transition-state theory on r2SCAN+rVV10 gives the reaction O-H* + Ti(NMe2)4 → O-Ti(NMe2)3* + HNMe2 (Ti(NMe2)4 = tetrakis(dimethylamido)titanium) at a full inhibitor layer of aniline (bound by aniline + OH* → C6H6N* + H2O; 2.7 per nm²), less one molecule per cell, on amorphous TiO2 surface with an OH density of 4.1 nm⁻² (A = 1.46 nm², P = 10 Pa) (remark: not checked against measurements; one patch of a glass that a learned potential made; with estimated vibrations) a Arrhenius activation energy of the reaction from the adsorbed state (250 °C) of 0.75 eV, a log10 of the prefactor of the reaction from the adsorbed state in s⁻¹ (250 °C) of 13.1, a log10 of the rate constant of the reaction from the adsorbed state in s⁻¹ (250 °C) of 5.9, a log10 of the reverse rate constant in s⁻¹ (250 °C) of -0.9 and a log10 of the reaction probability per collision (250 °C) of -0.9.

transition-state theory on r2SCAN+rVV10 predicts that the reaction [C4H7O]* + Mo(cht)(CO)3 → [C4H7O]Mo(cht)(CO)2* + CO (Mo(cht)(CO)3 = tricarbonyl(cycloheptatriene)molybdenum) at a full inhibitor layer of butanal (bound by butanal → C4H7O* + ½ H2; 5.9 per nm²), less one molecule per cell, on clean Mo(110) (A = 1.54 nm², P = 10 Pa) (remark: not checked against measurements; a spectator ligand has slipped on or left its metal; an unconfirmed saddle; with estimated vibrations) has a Arrhenius activation energy of the reaction from the adsorbed state (250 °C) of 2.46 eV, a log10 of the prefactor of the reaction from the adsorbed state in s⁻¹ (250 °C) of 9.7, a log10 of the rate constant of the reaction from the adsorbed state in s⁻¹ (250 °C) of -14.0, a log10 of the reverse rate constant in s⁻¹ (250 °C) of -0.2 and a log10 of the reaction probability per collision (250 °C) of -26.7.

transition-state theory on ωB97M-V//r2SCAN+rVV10 gives the reaction N-H* + MoO2(acac)2 → N-MoO2(acac)* + Hacac (MoO2(acac)2 = bis(acetylacetonato)dioxomolybdenum) on AlN(0001), with NH2 on three in four of the top Al atoms and NH3 on the rest (1.00 nm² cell, gas at 10 Pa) (remark: r2SCAN+rVV10 missed its lab check on sticking probabilities; a higher saddle may lie on the way; an unconfirmed saddle; an upper limit; crowded by its periodic images; from a constrained structure, not a true saddle; the polar slab has an unscreened field) a Arrhenius activation energy of the reaction from the adsorbed state (250 °C) of 1.90 eV and a log10 of the rate constant of the reaction from the adsorbed state in s⁻¹ (250 °C) of -6.6.

transition-state theory on HSE06-D3(BJ)//r2SCAN+rVV10 gives the reaction O-H* + InMe3 → O-InMe2* + CH4 (InMe3 = trimethylindium) on amorphous HfO2 surface with an OH density of 6.7 nm⁻² (A = 1.19 nm², P = 10 Pa) (remark: r2SCAN+rVV10 missed its lab check on sticking probabilities; one patch of a glass that a learned potential made) a Arrhenius activation energy of the reaction from the adsorbed state (250 °C) of 0.43 eV, a log10 of the rate constant of the reaction from the adsorbed state in s⁻¹ (250 °C) of 8.4, a log10 of the reverse rate constant in s⁻¹ (250 °C) of 0.5 and a log10 of the reaction probability per collision (250 °C) of 0.0.

transition-state theory on optB88-vdW//r2SCAN+rVV10 gives the reaction O-H* + Hf(NMe2)4 → O-Hf(NMe2)3* + HNMe2 (Hf(NMe2)4 = tetrakis(dimethylamido)hafnium) at a full inhibitor layer of butanethiol (bound by BuSH + OH* → C4H9S* + H2O; 3.0 per nm²), less one molecule per cell, on hydroxylated m-ZrO2(-111) surface (4.5 bridging OH/nm²) (A = 1.33 nm², P = 10 Pa) (remark: not checked against measurements; an unconfirmed saddle; with estimated vibrations) a Arrhenius activation energy of the reaction from the adsorbed state (250 °C) of 0.74 eV, a log10 of the rate constant of the reaction from the adsorbed state in s⁻¹ (250 °C) of 5.9, a log10 of the reverse rate constant in s⁻¹ (250 °C) of 9.2 and a log10 of the reaction probability per collision (250 °C) of -5.3.

transition-state theory on r2SCAN+rVV10 gives the reaction O-H* + MoCl5 → O-MoCl4* + HCl at a full inhibitor layer of 1,2,4-triazole (bound by triazole + OH* → C2H2N3* + H2O; 2.7 per nm²), less one molecule per cell, on amorphous Al2O3 with 7.2 OH per nm² (1.11 nm² cell, gas at 10 Pa) (remark: not checked against measurements; one patch of a glass that a learned potential made; the slab has a lower form; with estimated vibrations) a Arrhenius activation energy of the reaction from the adsorbed state (400 °C) of 0.55 eV, a log10 of the prefactor of the reaction from the adsorbed state in s⁻¹ (400 °C) of 13.2, a log10 of the rate constant of the reaction from the adsorbed state in s⁻¹ (400 °C) of 9.1, a log10 of the reverse rate constant in s⁻¹ (400 °C) of 7.6 and a log10 of the reaction probability per collision (400 °C) of 0.0.

transition-state theory on HSE06-D3(BJ)//r2SCAN+rVV10 gives the reaction N-H* + Hf(NMe2)4 → N-Hf(NMe2)3* + HNMe2 (Hf(NMe2)4 = tetrakis(dimethylamido)hafnium) at a full inhibitor layer of methanesulfonic acid (bound by MeSO3H + NH2* → CH3SO3* + NH3; 3.4 per nm²) on a-Si3N4 slab terminated by NH2 (4.3 nm⁻²) and NH (4.3 nm⁻²) (A = 1.16 nm², P = 10 Pa) (remark: not checked against measurements; its edge-sharing tetrahedra may be unusually reactive; one patch of a glass that a learned potential made; the slab has a lower form; with estimated vibrations) a Arrhenius activation energy of the reaction from the adsorbed state (250 °C) of 2.27 eV, a log10 of the rate constant of the reaction from the adsorbed state in s⁻¹ (250 °C) of -8.8 and a log10 of the reaction probability per collision (250 °C) of -25.7.

transition-state theory on r2SCAN+rVV10 predicts that the reaction BuSH → SBu* + H* (by S-H scission; BuSH = butanethiol) on clean Rh(111) (A = 0.99 nm², P = 10 Pa) (remark: this method missed its lab check on sticking probabilities; r2SCAN+rVV10's magnetism here may be an artefact) has a Arrhenius activation energy of the reaction from the adsorbed state (250 °C) of 0.10 eV, a log10 of the prefactor of the reaction from the adsorbed state in s⁻¹ (250 °C) of 12.6, a log10 of the rate constant of the reaction from the adsorbed state in s⁻¹ (250 °C) of 11.6, a log10 of the reverse rate constant in s⁻¹ (250 °C) of -0.3 and a log10 of the reaction probability per collision (250 °C) of 0.0.

transition-state theory on optB88-vdW//r2SCAN+rVV10 gives the reaction Ru(tmm)(CO)3 → C7H5O3Ru* + H* (by C-H scission; Ru(tmm)(CO)3 = tricarbonyl(trimethylenemethane)ruthenium) at a full inhibitor layer of 1-hexyne (bound by BuCCH → C6H9* + ½ H2; 6.3 per nm²), less one molecule per cell, on clean Ru(0001) (A = 1.57 nm², P = 10 Pa) (remark: not checked against measurements; with estimated vibrations) a Arrhenius activation energy of the reaction from the adsorbed state (250 °C) of 2.70 eV, a log10 of the rate constant of the reaction from the adsorbed state in s⁻¹ (250 °C) of -13.5, a log10 of the reverse rate constant in s⁻¹ (250 °C) of 10.7 and a log10 of the reaction probability per collision (250 °C) of -26.7.

transition-state theory on HSE06-D3(BJ)//r2SCAN+rVV10 predicts that the reaction O-H* + Hf(OtBu)4 → O-Hf(OtBu)3* + tBuOH (Hf(OtBu)4 = tetrakis(tert-butoxo)hafnium) at a full inhibitor layer of bis(dimethylamino)dimethylsilane (bound by SiMe2(NMe2)2 + H* → SiC4H12N* + C2H7N; 2.1 per nm²), less one molecule per cell, on amorphous SiO2 surface with an OH density of 4.1 nm⁻² (A = 1.45 nm², P = 10 Pa) (remark: not checked against measurements; crowded by its periodic images; one patch of a glass that a learned potential made; the reference layer relaxed to a lower form; the slab has a lower form; with estimated vibrations) has a Arrhenius activation energy of the reaction from the adsorbed state (250 °C) of 0.59 eV and a log10 of the rate constant of the reaction from the adsorbed state in s⁻¹ (250 °C) of 6.0.

transition-state theory on rev-vdW-DF2//r2SCAN+rVV10 gives the reaction Mo(CO)5* + H2 → Mo(CO)4(H2)* + CO on Si(100)-(2×1), with one H on each dimer atom, carrying the product of Mo(CO)6 → Mo(CO)5* + CO (A = 1.18 nm², P = 10 Pa) (remark: not checked against measurements; a lower path may exist; the ligand could probably leave far faster unaided) a Arrhenius activation energy of the reaction from the adsorbed state (250 °C) of 1.56 eV, a log10 of the rate constant of the reaction from the adsorbed state in s⁻¹ (250 °C) of -2.9, a log10 of the reverse rate constant in s⁻¹ (250 °C) of 8.2 and a log10 of the reaction probability per collision (250 °C) of -15.1.

transition-state theory on HSE06-D3(BJ)//r2SCAN+rVV10 predicts that the reaction Ru(tmm)(CO)3 → Ru(tmm)(CO)2* + CO (Ru(tmm)(CO)3 = tricarbonyl(trimethylenemethane)ruthenium) at a full inhibitor layer of (dimethylamino)trimethylsilane (bound by SiMe3(NMe2) + H* → SiC3H9* + C2H7N; 3.9 per nm²), less one molecule per cell, on amorphous Ta2O5 surface with an OH density of 4.7 nm⁻² (A = 1.27 nm², P = 10 Pa) (remark: not checked against measurements; one patch of a glass that a learned potential made; the slab has a lower form; with estimated vibrations) has a Arrhenius activation energy of the reaction from the adsorbed state (250 °C) of 2.14 eV, a log10 of the rate constant of the reaction from the adsorbed state in s⁻¹ (250 °C) of -7.9, a log10 of the reverse rate constant in s⁻¹ (250 °C) of 10.7 and a log10 of the reaction probability per collision (250 °C) of -21.2.